Calculated properties

| Formula | Symmetry | System | Functional | Remark | Result |
|---|---|---|---|---|---|
| VSnSeS3 | - | sheet | DFT-PBE | doubtful: the average over energy may be far from the value at the Fermi level itself, and can even change the other way | DOS near EF (about ±0.4 eV) 0.455 states/eV per atom |
| InGa2Al2Sb5 | R3m | - | DFT-PBE | - | cell volume per atom 31.4 Å3/atom |
| K2TaNbO6 | Amm2 | neutral native O interstitial (O_{i}), 30-atom cell, chemical potentials of the pure elements | DFT-PBEsol | - | formation energy E_f 1.55 eV |
| Zr5CN4 | R-3m | Hf-for-Zr substitution (Hf_{Zr}) (site 3 of 3), 20% Hf substitution | DFT-PBEsol | - | DOS near EF (about ±0.4 eV) 0.293 states/eV per atom |
| CoPt3Ni2 | P4/mmm | (110)-oriented surface, slab thickness = 5.7 Å | DFT (LDA) | doubtful: it includes the strain energy of another functional's geometry | surface energy γ 2.94 J/m² |
| CuCl | P42/ncm | sheet, 1 layer | DFT (LDA) | - | E_vac − E_CBM 3.59 eV |
| tetra-auricupride (AuCu) | - | (110)-oriented surface, slab thickness = 12.3 Å | DFT-PBE | - | mean nearest-neighbor separation 2.687 Å; film thickness measured between the outermost atomic centers 10.24 Å; shortest interatomic distance 2.660 Å |
| TiTaC2 | R-3m | P-for-C substitution (P_{C}), 1 out of 14 | BLYP | - | DOS near EF (about ±0.4 eV) 0.314 states/eV per atom |
| γ-Ge3N4 | Fd-3m | neutral N-site vacancy (V_{N}), 28-atom host supercell, N-rich regime | DFT-PBEsol | - | formation energy E_f 2.44 eV |
| ZnAl2S4 | R3m | nanosheet, 2-layer-thick film | rVV10 | doubtful | electron work function 3.09 eV |
| ZrAg | R-3m | Sc substituting for Zr, 1 in 16 | DFT-r2SCAN | - | DOS near EF (about ±0.4 eV) 0.922 states/eV per atom |
| BiSb3Te6 | Pm | sheet, 2 layers | PBEsol+D3 | - | IP 4.82 eV |
| beta-brass (CuZn) | Pm-3m | (110) surface, 6.3 Å film | DFT-PBE | - | electron work function 4.64 eV |
| Cu3Sn | P63/mmc | Bi-for-Sn substitution (Bi_{Sn}), 1 out of 6 | DFT (LDA) | doubtful: it includes the strain energy of another functional's geometry | substitution energy E_sub 1.00 eV |
| ZnO | - | (110) film, about 10 Å thick, with Cd for the outermost Zn | revPBE | - | calculated band gap 0.45 eV |
| W2MoSi6 | C222 | neutral W vacancy, 36-atom cell, from the pure elements | DFT-PBE | doubtful: it includes the strain energy of another functional's geometry | formation energy E_f 2.06 eV |
| Ti8Si7Ge | C2/m | - | DFT-r2SCAN | - | DOS near EF (about ±0.4 eV) 0.538 states/eV per atom |
| HfTiBN | R3m | Bi-for-Hf substitution (Bi_{Hf}), 1 out of 7 | DFT-PBE | - | lattice parameter a 3.225 Å; unit cell dimension c 16.10 Å; mean distance between the dopant and its 6 nearest neighbours 2.502 Å; change in cell volume per atom 3.372 % |
| In2SeS | P-3m1 | - | r²SCAN+D4 | - | harmonic average of the effective mass of holes over crystal directions 0.251 m0 |
| rock-salt NbC | - | - | PBEsol+SOC | - | DOS near EF (about ±0.4 eV) 0.369 states/eV per atom |
| SnSi4CGe4 | Cm | neutral Si-site vacancy (V_{Si}) (site 4 of 4), 30-atom cell, chemical potentials of the pure elements | DFT (LDA) | doubtful: it includes the strain energy of another functional's geometry | formation energy E_f 1.58 eV |
| GeSiO4 | Pmn21 | (100)-oriented surface, slab thickness = 8.4 Å | DFT-PBE | doubtful: it includes the strain energy of another functional's geometry | surface energy γ 1.96 J/m² |
| NbV3Se8 | C2/m | - | DFT-PBEsol | - | magnetic moment per atom 0.30 Bohr magnetons per atom |
| Co2ZrSi2 | I4/mmm | (100)-oriented surface, slab thickness = 7.4 Å | DFT-PBEsol | - | electron work function 4.60 eV |